First-principles data

Crystal; Symmetry; Case; Method; Remark; Result
h-BN; -; B-on-N antisite defect, at the measured lattice, charge +1, spin 1/2, about C1 symmetry, nucleus: N with 3 B at 1.44 to 1.47 Å, 2.56 Å from the atom with the most spin; DD-PBE0 on HSE06 geometries; the state is in doubt; "¹⁴N isotropic hyperfine coupling constant 14.6 MHz; ¹⁴N anisotropic hyperfine constant b (A∥ = a + 2b) 3.53 MHz; ¹⁴N NQCC -0.34 MHz; net unpaired spin inside the atomic Voronoi polyhedron 0.056 electrons"
an adatom of Mg on free-standing monolayer 2H-MoSe2; -; -; hybrid DFT (HSE06); such sites, shapes and spins missed their lab check; "Mg height above the top atomic layer in charge state +1 1.93 Å; Q_B(Mg) at q = +1 1.07 e; net magnetic moment from spin at q = 0 0.0 μB; minimum Mg–Se distance for defect charge 0 3.16 Å; Mg height above the top atomic layer in charge state 0 2.53 Å; Q_B(Mg) at q = 0 0.43 e"
monoclinic ScAl7N8; #8; substitutional Pt impurity at the Sc site, ordered phase of the alloy; r2SCAN with HSE06 band edges; such peaks were too low in GaN; peak photon energy emitted if hole capture by the -1 charge state is radiative 2.31 eV
a 3-atom Bi cluster on bare InP(110); -; lowest flat-lying form; r2SCAN+rVV10; -; "minimum Bi–Bi distance within the cluster 3.01 Å; shortest distance to a surface P atom 2.61 Å; q_B(cluster) 0.29 e; μ_spin(cluster), Hirshfeld 0.9 μB; adhesion energy relative to the free cluster frozen in its supported geometry (positive = bound) 3.72 eV"
trigonal Ta2N; #164; freestanding 0.98-nm-thick (0001)-oriented thin film, 6 atomic planes, Ta termination top and bottom, bulk-truncated d_12(Ta–N) = 1.26 Å, 300 K, I ∥ [1-100]; RPBE on rescaled r2SCAN geometries; not checked against measurements; "ballistic Landauer conductance per width 7.39 G₀/nm; ballistic Landauer conductance per cross-sectional area G/A 0.580 ×10¹⁵ S/m²; ballistic conductance per area normalized to the bulk value 0.850; conductivity relative to bulk at the same constant relaxation time 0.707"
wurtzite GaN; P63mc; Mn on Ga's site next to interstitial Be, charge +1, spin 5/2, about Cs symmetry, nucleus: Ga with 4 N at 1.91 to 1.96 Å, 3.18 Å from the atom with the most spin, mean of 2 alike; PBEsol on HSE06 geometries; the isotropic part lacks core polarization; "isotropic hf interaction constant a of ⁶⁹Ga 12.2 MHz; anisotropic part (A∥ − a_iso)/2 of the ⁶⁹Ga hyperfine interaction 0.95 MHz"
hexagonal Os; #194; K dissolved; optB86b-vdW on r2SCAN geometries; the same calculation in r2SCAN missed its lab check on differences between solutes; activation energy for vacancy-mediated diffusion at equilibrium, referenced to the most stable site 4.97 eV
single H at an O vacancy in amorphous In-Ga-Sn-Zn-O with atomic ratio In:Ga:Sn:Zn = 2:1:1:2; -; H attached to both In (1.75 Å) and Zn (2.10 Å), 2.71 Å from the closest O, charge state q = -1; DFT (r2SCAN); "a learned potential made the glass; this method's wavenumbers just missed their lab check"; "highest hydrogen mode frequency, harmonic 1682 cm^-1; QTAIM charge of H -0.41 e"
a regular O atom near the interface of Si4O5N2 on Si(001); -; 0.2 Å into the Si from interface 1, total charge +1, reaction: H in a bond of the channel → H on the interface's O; hybrid DFT (HSE06); "one path at one site in one model; an end point may not be fully relaxed; more than one step, with one saddle converged; the reactants have a lower arrangement; not checked against measurements"; activation barrier in the forward direction 0.88 eV
diamond (C); -; substitutional Nb atom, μ_tot(q = +1) = 0 μB, μ_tot(q = 0) = 1 μB; hybrid DFT (HSE06); "other motions may carry the capture; such barriers missed their lab check, and real ones can be far lower"; "Marcus barrier for conduction-band electron capture by the +1 charge state 1.66 eV; Marcus barrier for hole capture in charge state 0 1.20 eV"
amorphous ZnSnO3; -; reaction Sn-O + H2O → Sn-OH + H-O of one molecule with one Sn-O bond, at one 2.15 Å bond picked for a low transition state, with the attacked Sn bonded to 6 O, and the leaving O to 2 Sn and 1 Zn at angles of 102° and 103° to the bond; transition-state theory on r2SCAN+rVV10; "not checked against measurements; a learned potential made the glass; other bonds change too; the attacked bond doesn't fully break; no tunnelling or back reaction"; "log10 prefactor (s⁻¹, incl. ZPE term, 25 °C) 14.2; log10 prefactor (s⁻¹, incl. ZPE term, 400 °C) 13.7; log10 prefactor (s⁻¹, incl. ZPE term, 900 °C) 13.6"
amorphous In-Ga oxide (In:Ga = 1:2); -; "Ga atom (bonded to 4 O; to 5 O without the defect; 2.29 Å from the defect) at an O vacancy (charge 0; the missing O was bonded to 1 In and 3 Ga; nearest metals Ga at 1.6 Å, Ga at 1.7 Å, Ga at 2.3 Å, In at 2.7 Å and Ga at 3.2 Å)"; LAK on r2SCAN geometries; "such values missed their lab check; a learned potential made the glass"; ⁷¹Ga QCC (C_Q) 31.6 MHz
C interstitial near the interface of SiO2 on the (0001) and (000-1) faces of 4H-SiC, model 3; -; Si-face (0001) 4H-SiC/a-SiO2 interface 1, 4.8 Å on the SiO2 side, bonded to 1 O + 1 Si in the +2 state and to 1 O + 2 Si in the -2 state; TASK; "one site in one model; shallow levels aren't counted; includes a wider rearrangement of the stack; the defect moves or rebonds away from this site"; q (stable for all E_F in the 4H-SiC gap) 0.00 e
subsurface interstitial F under the stepped Ir(211) surface; -; 1.4 F atoms/nm², most stable site up to 2.15 Å deep; rev-vdW-DF2; "a host atom moved far off its site; metastable, as a structure with a displaced host atom lies lower"; "ν_min(F) (lowest of 3 modes, fixed host) 208 cm^-1; F vibrational frequency (second highest of three modes, frozen lattice) 215 cm^-1; F local vibrational mode (LVM) frequency, highest of three, host frozen 279 cm^-1"
the reaction HCHO* → HCO* + H* on Ru(0001) precovered with 1.9 chd per nm²; -; 1.59 nm² cell, chd: 1,3-cyclohexadiene; rev-vdW-DF2; -; "d_TS(C-H), breaking bond 1.56 Å; magnitude of the imaginary vibrational wavenumber at the saddle point, slab kept rigid 706 cm^-1; q_ads(TS), net Bader charge -0.68 e; ZPVE correction to the forward barrier height -0.15 eV"
amorphous In-Ga-Zn oxide (In:Ga:Zn = 3:1:1); -; "In atom (bonded to 4 O; to 5 O without the defect; 2.49 Å from the defect) at interstitial H (charge +1; as a hydroxyl; nearest metals In at 2.5 Å, Ga at 2.6 Å, Zn at 2.6 Å, In at 2.6 Å and In at 2.7 Å)"; DFT (r2SCAN); "such values missed their lab check, which had only other elements; a learned potential made the glass"; "quadrupole coupling constant C_Q of ¹¹⁵In -330 MHz; η (EFG) 0.56"
gaseous SnEtCl; -; name: chloro(ethyl)tin; G0W0@ωB97X-D3(BJ)//ωB97X-D3(BJ); not checked against measurements; "IE of occupied level 2, numbered from the top with degenerate levels merged 11.2 eV; IE of occupied level 3, numbered from the top with degenerate levels merged 11.4 eV; IE of occupied level 4, numbered from the top with degenerate levels merged 12.8 eV; IE of occupied level 5, numbered from the top with degenerate levels merged 13.1 eV; IE of occupied level 6, numbered from the top with degenerate levels merged 14.2 eV; IE of occupied level 7, numbered from the top with degenerate levels merged 15.4 eV"
Al(CH3)2Cl/RhAl(110) adsorption system (Al/Rh-terminated, 3.0 CH2CHCH2/nm² preadsorbed); -; in-plane cell area 1.01 nm²; RPBE//rev-vdW-DF2; the same calculation in rev-vdW-DF2 missed its lab check on clean surfaces; "ΔE_ads (negative for stable adsorption) 0.05 eV; E_ads − E_ads(clean surface), positive if weaker 0.61 eV"
a-InGaZnO (In:Ga:Zn = 10:1:1); -; "In atom (with a share of the trapped electrons; neighbours O at 2.00, 2.17, 2.30 and 2.65 Å; nearest metal In at 2.88 Å; 4.3 Å from the defect) at interstitial H (charge -1; as a hydroxyl; nearest metals In at 2.7 Å, In at 2.8 Å, In at 2.8 Å, In at 3.0 Å and In at 3.0 Å)"; HSE06 on r2SCAN geometries; "such values missed their lab check, which had only other elements; a learned potential made the glass; metals trap two of the electrons, and in HSE06 such forms are almost never as stable as charge +1; includes a lasting rearrangement of the glass; the sign means little, as η is near 1"; "quadrupole coupling constant C_Q of ¹¹⁵In -348 MHz; η (EFG) 0.91"
zincite (ZnO); -; substitutional Ag impurity at the Zn site neighboring a substitutional Si impurity at the Zn site, charge +2, spin 1/2, about C1 symmetry, nucleus: Zn with 4 O at 1.96 to 1.98 Å, 3.1 Å from the atom with the most spin; PBEsol on HSE06 geometries; the sign means little, as η is near 1; ⁶⁷Zn quadrupolar coupling constant C_Q -4.84 MHz
beryllium- and hafnium-codoped wurtzite GaN, with 4.17% and 4.17% of cation sites occupied, respectively; -; zero pressure, one Ga44Be2Hf2N48 SQS; r2SCAN+rVV10; -; "mean Born effective charge of N, ⊥ c -2.64 e; average cc component of the Born effective charge tensor of N -2.79 e"
reaction Ti(cyclo[CCHCHCHCH])(Cp)* → Ti(Cp)* + cyclo[CCHCHCHCH]* on Si/Ti-terminated C54-TiSi2(131) (axes a < b < c); -; -; harmonic transition-state theory on r2SCAN+rVV10//rev-vdW-DF2; "the same calculation in rev-vdW-DF2 missed its lab check on barriers; an adsorbate's ring lies on the surface, and has nearly left its metal; the saddle has no imaginary mode on a rigid slab"; "200 °C forward rate constant, log10(k/s⁻¹) 6.4; 300 °C forward rate constant, log10(k/s⁻¹) 7.5; 400 °C forward rate constant, log10(k/s⁻¹) 8.3"
alpha-quartz SiO2; #154; substitutional F impurity at the O site neighboring a substitutional Hf impurity at the Si site, N↑ − N↓ equivalent to 0 μB at q = +1 and 1 μB at q = 0, higher-lying local minimum at q = +1; DD-r2SCAN; "it has rearranged away from the named sites; one charge is never the lowest (negative U); such values missed their lab check"; "reorganisation energy λ for q = +1, starting at the q = 0 equilibrium geometry 4.18 eV; reorganisation energy λ for q = 0, starting at the q = +1 equilibrium geometry 2.33 eV"
TiN(001)/a-HfO2/a-SiO2/TiN(001) with 1.7 nm⁻² of excess O; -; "added F atom (bonded to 2 Hf at 2.04 to 2.23 Å and 1 Ti at 2.25 Å; 2.1 Å into the amorphous HfO2 from the electrode's outer plane) at F on O's site (2.1 Å into the amorphous HfO2 from the electrode's outer plane) in a stack"; DFT (r2SCAN); "one small model of the interface; the stack has a lower, rebuilt form"; "ground-state QTAIM charge of F -0.81 e; change in the atom's electron count on creating its core hole, for bands within about 1 eV of the Fermi level 0.00"